Computed values

1. α-cristobalite SiO2(101) with 4.9 single silanols per nm², reaction O-AlMe(OiPr)* + NH2 → O-Al(OiPr)(CH2)* + NH3 (hydrogen abstraction by a radical; following O-H* + AlMe2(OiPr) → O-AlMe(OiPr)* + CH4; the grafted Al is bonded to one O and one OH of the surface), 1.63 nm² cell: RPBE//r2SCAN+rVV10 (remark: not checked against measurements; a higher saddle may lie on the way; a lower path may exist; depends by tenths of an eV on whether the radical is hydrogen-bonded; depends on whether the radical takes a hydrogen bond) activation energy from the adsorbed state 0.59 eV
2. Ge(100)-(2×1):H with one H per dimer atom, etch step (*Ge)2(*GeH)GeBr + HBr(g) → (*Ge)2GeBr2 + *GeH2 (HBr breaking the Ge-Ge dimer bond), supercell cross-section 1.28 nm²: r2SCAN+rVV10 (remark: this method missed its lab check on barriers) activation energy from the adsorbed state 1.28 eV, ΔE‡ measured from the separated reactants 1.03 eV, reverse activation barrier 1.09 eV, effective barrier (largest energy rise from an earlier to a later state along the pathway) 1.28 eV